DFT results

* Ca2LaIr (Pnma): mBEEF (remark: doubtful: it includes the strain energy of another functional's geometry) enthalpy of formation -0.4 eV/atom
* MnS6F2 (C2/m), isolated sheet, 1L: DFT-LDA (remark: not the ground state) enthalpy of formation -0.7 eV/atom
* Zn2OS (I-42d): DFT (r2SCAN) enthalpy of formation -1.3 eV/atom
* CoRuZrSc (F-43m): PET-OMat-S (machine-learned potential) enthalpy of formation -0.5 eV/atom
* IrSF (P3m1): rVV10 enthalpy of formation -0.9 eV/atom
* Mg2Ga2S2Se3 (P-3m1): TM (remark: doubtful: it includes the strain energy of another functional's geometry) enthalpy of formation -1.0 eV/atom
* BiY4Mg3 (R-3m): PET-MAD-S 1.6 (machine-learned potential) enthalpy of formation -0.3 eV/atom
* Cd3SnSe4 (I-42m): DFT (PBEsol) enthalpy of formation -0.4 eV/atom
* Cu5NiIr (Cm): r2SCAN+rVV10 (remark: doubtful: it includes the strain energy of another functional's geometry) enthalpy of formation 0.1 eV/atom
* SnGe5 (P2_1/m): DFT-LDA (remark: doubtful: it includes the strain energy of another functional's geometry) enthalpy of formation 0.0 eV/atom
* PtNb4 (C2/m): DFT (PBEsol) enthalpy of formation -0.2 eV/atom
* Al2VTi3C2 (P-3m1): MS-B86bl (remark: doubtful: it includes the strain energy of another functional's geometry) enthalpy of formation -0.7 eV/atom